At the HSE06 level, MgAg₂SnS₄ (I4̄2m, no. 121) shows a theoretical smallest direct gap of 1.641 eV and a hole mass (harmonic mean over directions) of 0.506 m_e.